Calculated properties

FeCoAl4 in P4/mmm, #123
functional: DFT (r2SCAN)
largest atomic moment: 0.96 μB
magnetisation: 0.00 T
size of the spin polarisation at Fermi level: 0.00 %
lead of parallel spins over the best other order: -16 meV per magnetic atom